We ran hybrid DFT (HSE06) on Zn3In3Si2TaO14 (space group P321) and found that its mean atomic volume is 12.3 Å^3/atom. We ran DFT (r2SCAN) on Pt$_{5}$Ni (space group P4/mmm) (spins ferromagnetic) (remark: doubtful) and found that its mean atomic volume is 14.6 Å^3/atom. When SnPt$_{2}$SSe$_{5}$ (space group P3m1) (-2.4% biaxial strain in the (0001) plane) is calculated with HSE06+D3, the mean atomic volume is 22.1 Å^3/atom. When Rh4NiCu5 (space group P3m1) (+0.5% biaxial strain in the (0001) plane) is calculated with DFT (r2SCAN), the mean atomic volume is 12.6 Å^3/atom. When Cr$_{7}$Ge (space group Pm-3) is calculated with DFT (r2SCAN), the mean atomic volume is 11.6 Å^3/atom. We ran DFT-PBEsol on In$_{5}$Ga$_{3}$P$_{4}$As$_{4}$ (space group Cm) (+1% biaxial strain in the (010) plane) and found that its mean atomic volume is 24.9 Å^3/atom. We ran PET-OMat-S (machine-learned potential) on K$_{3}$AuSn$_{4}$ (space group Pmmn) and found that its mean atomic volume is 37.6 Å^3/atom. When AgHg$_{2}$AlS$_{4}$ (space group I-42m) is calculated with hybrid DFT (HSE06), the mean atomic volume is 23.6 Å^3/atom.